| compound | symmetry | case | theory | remark | result |
|---|---|---|---|---|---|
| amorphous InGaZnO4 of low density (5.24 g/cm³) | - | In atom (bonded to 6 O at 2.07 to 2.39 Å), defect-free, quenched sample 6 | r²SCAN with semicore states | such values missed their lab check, which had only other elements; a learned potential made the glass | C_Q (e²qQ/h) of ¹¹⁵In 242 MHz |
| hydroxylated ZrO2(-111) in the monoclinic phase, with 4.5 bridging OH/nm² | - | reaction OH* + EtOH → OEt* + H2O (EtOH = ethanol), 1.33 nm² cell, gas at 10 Pa | transition-state theory on optB88-vdW//r²SCAN+rVV10 | r2SCAN+rVV10 missed its lab check on sticking probabilities; an upper limit; includes a rearrangement of the surface; no saddle was found | common logarithm of the net per-site reaction rate in s⁻¹ at 150 °C, competition from other reactions ignored 4.6; common logarithm of the net per-site reaction rate in s⁻¹ at 250 °C, competition from other reactions ignored 4.5; common logarithm of the net per-site reaction rate in s⁻¹ at 350 °C, competition from other reactions ignored 4.5; common logarithm of the net per-site reaction rate in s⁻¹ at 450 °C, competition from other reactions ignored 4.4 |
| rearranged bare β-Si3N4(0001) after 3-for-1 replacement of nitrogen by fluorine (4.0 N replaced per nm²) | - | 1.50 nm² cell | HSE06//r²SCAN+rVV10 | a rebuilt layer, which a real surface needn't reach | valence-band maximum (VBM) of the upper half-slab on the absolute vacuum scale -8.44 eV; E_LUMO − E_vac for the upper half of the slab -1.93 eV |
| W(110) with one W atom 4.4 Å below the surface replaced by Cu | - | - | rev-vdW-DF2 | this method missed its lab check on pure metals | substitutional energy of Cu at the W site (μ_Cu and μ_W from the pure solids) 1.46 eV |
| aqueous cleavage of the B-O bond of B(OH)2-OPO(OH)2 (a cluster model of borophosphosilicate glass) by acid hydrolysis with H3O⁺ | - | 3 further explicit waters, etchant at 1 mol/L, associative path | B3LYP-D4/C-PCM | this method missed its lab check; probably too high, as the hydronium must stay beside the bond | Gibbs free energy increase at 25 °C between the two points that define the ωB97M-V barrier 37.7 kJ mol⁻¹ |
| PF5 adsorbed on hydroxylated α-Al2O3(0001), with 15.3 bridging OH per nm² | - | coverage 0.73 per nm², reacted: split into POHF4 (with OH from the surface, unbound) and F (on Al), 1 P-F bond opened | HSE06-D3//r²SCAN+rVV10 | not checked against measurements; other products may be lower | E_ads for reactive adsorption from the gas phase (negative if exothermic) -1.72 eV |
| a-HfO2 slab with 6.7 surface OH per nm² | - | bis(dimethylamino)dimethylsilane adsorbed, 1.19 nm² cell | transition-state theory on HSE06-D3(BJ)//r²SCAN+rVV10 | not checked against measurements; one patch of a glass that a learned potential made | Arrhenius activation energy for molecular desorption (250 °C) 1.22 eV; log10(k_des/s⁻¹) for molecular desorption at 150 °C 5.3; log10(k_des/s⁻¹) for molecular desorption at 250 °C 8.1; log10(k_des/s⁻¹) for molecular desorption at 350 °C 10.0; log10(k_des/s⁻¹) for molecular desorption at 450 °C 11.3 |
| reaction Mo((CH3)3CN)2* → Mo((CH3)3CN)* + (CH3)3CN* on Si-terminated Mo3Si(110) | - | - | rev-vdW-DF2 | this method missed its lab check | barrier height from the adsorbed reactant to the transition state 1.20 eV |
| O atom in an interstitial site of the asymmetric 70° (10 -6 -4 1)/(8 -6 -2 -9) GB in hcp Ru | - | site ranked 56 of 137 from the most stable by a learned potential, 0.99 solute atoms per nm² | PBEsol + Landauer transport | the same calculation in r2SCAN missed its lab check on pure metals' clean boundaries | segregation-induced change in GB specific resistance 0.13 fΩ m²; AR 0.893 fΩ m²; mean reflection coefficient for electrons arriving from the (10 -6 -4 1) grain 55.7 %; mean reflection coefficient for electrons arriving from the (8 -6 -2 -9) grain 61.1 %; specific Landauer conductance (per unit area) 0.6539 ×10¹⁵ S/m² |
| amorphous InGaO_x (In/Ga = 1/2) | - | O atom (bonded to 1 In and 2 Ga at 1.86 to 2.17 Å), defect-free, quenched sample 1 | r²SCAN with semicore states | such values missed their lab check; a learned potential made the glass | oxygen-17 quadrupolar coupling C_Q -4.45 MHz |
| TiC | Fm-3m | H_{i} diffusion | RPBE on rescaled r²SCAN geometries | not checked against measurements | classical energy barrier to three-dimensional migration (no ZPE) 0.50 eV; migration energy Em for three-dimensional diffusion including r2SCAN ZPE 0.29 eV |
| gas-phase dissociative ionization e⁻ + HfCl(OMe)3 → Hf(OMe)3 + Cl⁺ + 2 e⁻ | - | - | B2GP-PLYP-D3(BJ)//ωB97X-D3(BJ) | not checked against measurements | thermodynamic threshold energy at 0 K 18.32 eV |
| (010) 180° DW in polar Pca21-phase Hf0.944Ce0.056O2 | - | with the tetragonal pattern kept and the polar layers in register, one random arrangement of 216 sites | HSE06 on r²SCAN+rVV10 geometries | not checked against measurements | domain wall energy 338 mJ/m²; mean barrier for the wall to move one step, held flat (with oxygen staying in its cation tetrahedron) 66 mJ/m² |
| the gas-phase dissociative electron attachment e⁻ + Sb(vinyl)Cl2 → SbCl2 + C2H3⁻ | - | - | B2GP-PLYP-D3(BJ)//ωB97X-D3(BJ) | not checked against measurements | thermodynamic threshold energy at 0 K 2.23 eV |
| organosilicate glass (SiCOH) with one methyl group to each Si (modelled as Si22C22O33H66) | - | one NH3 molecule, at one cell's bottleneck, centred 1.61 Å from the nearest atom of the undisturbed glass, closest contact H to H 1.97 Å | r²SCAN+rVV10 | the glass is a bond-switching model; one of the path's saddles is unconfirmed, so the barrier may be too low; a lower path may be missing; the top is approximate, as no saddle converged | distance covered in the barrier-crossing hop 3.4 angstrom; largest net atomic displacement in the glass network on barrier crossing 1.0 angstrom; single-hop migration barrier from the shallower site (coarser settings) 0.00 eV; single-hop migration barrier from the deeper site (coarser settings) 0.35 eV |
| a stack of MoSe2, MoSe2 and WSe2 (bottom to top) in AbA CaC AbA stacking | - | sites lettered from the bottom, anions in capitals, strained to a common lattice | r²SCAN+rVV10 | not checked against measurements | lattice constant 3.303 angstrom; biaxial lattice strain on MoSe2 0.01 %; biaxial lattice strain on WSe2 -0.02 %; interlayer E_bind (per interface) 21.56 meV/Å^2; electrostatic potential jump from the vacuum below to the vacuum above 36.4 mV; out-of-plane 2D polarisation (positive upwards) 0.322 pC/m |
| gas-phase dissociative electron attachment e⁻ + InMe2(OiPr) → InMe2⁻ + OiPr | - | - | ωB97M-V//ωB97X-D3(BJ) | not checked against measurements | thermodynamic threshold energy at 0 K 2.22 eV |
| GaN(10-10) surface without adsorbates | - | reaction SiH2Cl2(g) → SiH2Cl* + Cl* (dissociative adsorption; SiH2Cl goes to the N atom and Cl to the Ga atom) at two bonded surface atoms (bare Ga and bare N), 1.32 nm² cell | r²SCAN+rVV10 | - | difference in zero-point energy between the product and the separated reactants (product minus reactants) 0.04 eV |
| gas-phase dissociation Ru(CO)3(thf) → Ru(CO)2(thf) + CO | - | thf: tetrahydrofuran | r²SCAN-D4//ωB97X-D3(BJ) | not checked against measurements | ΔE_diss(0 K) 1.84 eV |
| substitutional Sn on the Si site in freestanding MoSi2N4 monolayer | - | - | dielectric-dependent range-separated hybrid r²SCAN | - | q_max (stable charge states) 0.00 e; q_min (stable charge states) -2 e |
| amorphous oxide with a metal composition of In:Ga:Zn = 2:1:1 | - | Zn atom (with a share of the trapped electrons; neighbours O at 1.94 and 2.07 Å; H at 1.77 Å; nearest metal In at 2.56 Å; 1.47 Å from the defect) at an O vacancy holding one H (charge -1; as H on metal; the missing O was bonded to 2 In and 2 Zn; nearest metals Zn at 1.5 Å, Zn at 2.1 Å, In at 2.5 Å, In at 2.5 Å and In at 2.9 Å) | DFT (r2SCAN) | a learned potential made the glass; it may ionize in a larger cell; metals trap two of the electrons, and in HSE06 such forms are almost never as stable as charge +1; includes a lasting rearrangement of the glass | ns(defect) − ns(no defect) within the same atom's sphere 0.10 |
| c-BN | - | interstitial arsenic atom (As_{i}), charge +3, no free-carrier scattering | PBEsol (partly with r²SCAN force constants) + T-matrix and Boltzmann transport | the same calculation in r2SCAN missed its lab check on dopants that give free carriers; the defect's scattering is probably a little low | lattice heat conductivity for 1 × 10¹⁷ defects per cubic centimetre at room temperature 861 W/(m·K); κ_lat(300 K) at a defect concentration of 1×10¹⁸ cm⁻³ 803 W/(m·K); lattice thermal conductivity (LTC) with 1 × 10^19 defects/cm^3 at room temperature 562 W/(m·K); lattice thermal conductivity at room temperature for a defect concentration of 1 × 10²⁰ cm⁻³ 227 W/(m·K) |
| polar orthorhombic (Pca21) ZrO2 with Te on 3.12% of the cation sites | - | stress-free, one quasi-random Zr31TeO64 cell | DFT (r2SCAN) | not checked against measurements | average high-frequency dielectric constant ε∞ 5.10 |
| isolated neutral Sn–Ba diatomic system | - | lowest electronic state found | scalar-relativistic r²SCAN | - | energy of the second-lowest electron configuration found relative to the lowest at r = 2.4 Å 0.13 eV; energy of the second-lowest electron configuration found relative to the lowest at r = 2.6 Å 0.38 eV; energy of the second-lowest electron configuration found relative to the lowest at r = 2.8 Å 0.07 eV |
| isolated slab with 6 metal-atom layers built from bulk ferroelectric Pca21 Hf0.5Zr0.5O2 in the (100) orientation | - | polar axis c, Hf and Zr in alternate planes, bare | r²SCAN+rVV10 | not checked against measurements; the k-mesh can miss a band edge | EA (bulk band edge, positive polar face) 3.30 eV; depth of the bulk conduction band minimum below the vacuum level of the negative polar face 3.50 eV |
| diamond cubic Si | Fd-3m | substitutional indium (In_{Si}), charge -1, no free-carrier scattering, 1e20 defects/cm³, 300 K, relaxation-time approximation | r²SCAN + T-matrix and Boltzmann transport | this method missed its lab check on dopants that give free carriers | cut-off frequency below which phonon modes account for 50% of the lattice heat conduction 1.7 THz; Λph at 50% cumulative κph 510 nm |
| isolated neutral V–I diatomic system | - | lowest electronic state found, classical scattering by the repulsive part of the potential, by centre-of-mass energy | scalar-relativistic PBE0 | not checked against measurements | diffusion cross section at 100 eV 4.75 Å²; diffusion cross section at 300 eV 2.91 Å²; diffusion cross section at 1000 eV 1.49 Å²; diffusion cross section at 3000 eV 0.768 Å² |
| isolated neutral Ni–Pt diatomic system | - | lowest electronic state found, spin-unrestricted | scalar-relativistic r²SCAN | - | expectation value of the total spin-squared operator S² at r = 0.8 Å 0.00; expectation value of the total spin-squared operator S² at r = 0.9 Å 0.00; expectation value of the total spin-squared operator S² at r = 1 Å 0.00; expectation value of the total spin-squared operator S² at r = 1.1 Å 2.01; expectation value of the total spin-squared operator S² at r = 1.2 Å 2.01; expectation value of the total spin-squared operator S² at r = 1.3 Å 2.01 |
| gas-phase reaction Co(tfac)3 → Co(tfac)2 + tfac | - | tfac: trifluoroacetylacetonato | ωB97M(2)//PBE0-D3(BJ) | not checked against measurements; the functionals disagree widely | bond dissociation enthalpy at 298 K 265.4 kJ mol⁻¹ |
| isolated neutral V–Bi diatomic system | - | lowest electronic state found, relative to the separate atoms | scalar-relativistic ωB97M-V | not checked against measurements | interaction energy ΔE_int at 0.7 Å 791.2 eV; interaction energy ΔE_int at 0.8 Å 477.1 eV; interaction energy ΔE_int at 0.9 Å 302.5 eV |
| perovskite SrTiO3 with 1 Ba for Sr in 4 formula units | - | (001) film at -1% biaxial strain, space group P4mm, pseudocubic axes a ≤ b, single domain at 0 K and fixed strain | DFT (PBEsol) | the same calculation in r2SCAN+rVV10 missed its lab check; for one orientation of the dopants; the cell is polar, so this may be a frozen ferroelectric's response; its symmetry isn't settled; r2SCAN+rVV10 missed a lab check of how strain shifts anatase's soft mode; omits the quantum motion that keeps real SrTiO3 non-polar | P_ind normal to the film (E = 1 MV/cm, softer sense) 5.74 μC/cm2; energy stored per unit volume at a through-thickness field of 1 MV/cm of the softer polarity 3.09 J/cm³ |
| gaseous Rh(EtCp)2⁻ | - | triplet, anion of: bis(ethylcyclopentadienyl)rhodium | B2GP-PLYP-D3(BJ)//ωB97X-D3(BJ) | a ground state's spin is unsure | singlet energy relative to the triplet (without ZPE) -0.27 eV |